Computed values

At the hybrid DFT (HSE06) level, rhenium incorporated on the silicon sublattice (site 1 of 2) in 4H-silicon carbide (1 out of 16) shows a theoretical widest gap near the Fermi level of 0.975 eV, a theoretical gap between filled and empty levels of 0.000 eV, a net spin moment of the cell of 1 μB and a largest spin moment on one atom of 0.569 μB. When undoped SiC (4H, P63mc) is measured, the band gap is 3.26 eV (300 K). According to DFT (r2SCAN), a neutral Cr interstitial in RbScCr2O8 in C2/m (36-atom cell) has a theoretical widest gap near the Fermi level of 0.693 eV and a theoretical gap between filled and empty levels of 0.243 eV. According to hybrid DFT (HSE06), a neutral O vacancy (site 2 of 3) in BaTiO3 in C2/m (30-atom cell) has a theoretical widest gap near the Fermi level of 3.046 eV and a theoretical gap between filled and empty levels of 2.104 eV. Experiment gives undoped BaTiO3 (P4mm) a band gap of 3.3 eV. At the hybrid DFT (HSE06) level, a neutral selenium-site vacancy (site 2 of 4) in Hg₂Zn₅Se₇ in Imm2, orthorhombic (28 atoms/cell) shows a theoretical widest gap near the Fermi level of 1.574 eV and a theoretical gap between filled and empty levels of 1.574 eV.